DFT-PBEsol gives V<sub>2</sub>CSn MAX phase a lowest optical-branch frequency at the BZ center (negative for an imaginary mode) of 75.32 cm⁻¹.

PET-MAD-S 1.6 (machine-learned potential) predicts that Al1 As2 In4 Sb3 (Imm2) has a lowest optical-branch frequency at the BZ center (negative for an imaginary mode) of 36.94 cm⁻¹.

SevenNet-l3i5 (machine-learned potential) gives Al5 Fe6 Mn1 (Cmmm) a lowest optical-branch frequency at the BZ center (negative for an imaginary mode) of 87.12 cm⁻¹.

PET-OMat-S (machine-learned potential) gives ZrNbCAs (P-3m1) a lowest optical-branch frequency at the BZ center (negative for an imaginary mode) of 101.8 cm⁻¹.

SevenNet-0 (machine-learned potential) predicts that Ag1 F8 Ga1 Ni2 (Cmmm) has a lowest optical-branch frequency at the BZ center (negative for an imaginary mode) of 56.74 cm⁻¹.

SevenNet-0 (machine-learned potential) gives As2 In5 P3 (R-3m) a lowest optical-branch frequency at the BZ center (negative for an imaginary mode) of 44.65 cm⁻¹.

DFT (r2SCAN) predicts that Cu4 Mn1 Sc5 (P4/mmm) (remark: doubtful) has a lowest optical-branch frequency at the BZ center (negative for an imaginary mode) of 62.71 cm⁻¹.

MEAM (force field) gives Co1 Ni2 (C2/c) a lowest optical-branch frequency at the BZ center (negative for an imaginary mode) of 168.7 cm⁻¹.

EAM (force field) gives Co3 Fe5 Ni1 Pt1 (P4mm) (remark: doubtful: it relaxed to a cell whose proportions differ from the given one's by over 8%) a lowest optical-branch frequency at the BZ center (negative for an imaginary mode) of 73.78 cm⁻¹.

DFT (LDA) predicts that Cu4 Ni1 Rh1 (P4/mmm) has a lowest optical-branch frequency at the BZ center (negative for an imaginary mode) of 94.81 cm⁻¹.

SevenNet-l3i5+D3(BJ) (machine-learned potential) gives In1 S1 Sb1 (Cm) a lowest optical-branch frequency at the BZ center (negative for an imaginary mode) of 35.36 cm⁻¹.

PET-MAD-S 1.6 (machine-learned potential) gives MgRh4Zn3 (R-3m) a lowest optical-branch frequency at the BZ center (negative for an imaginary mode) of 98.46 cm⁻¹.